Computed values

r2SCAN+D3(BJ) predicts that ordered In0.875Ga0.125Se0.5S0.5 (No. 156) (-0.75% uniaxial strain parallel to [0001]) has a hole mass (harmonic mean over directions) of 0.311 m_e, an energy relative to the unstrained cell of 0.178 meV/atom and a uniaxial stress, positive in tension of -0.235 GPa. PBEsol gives ZrAl3-type Pd3In (I4/mmm) (-1% biaxial strain in the (110) plane) a density of states within about 0.2 eV of the Fermi level of 0.496 states/eV per atom, an energy relative to the unstrained cell of 2.270 meV/atom and a mean in-plane stress, positive in tension of -2.311 GPa.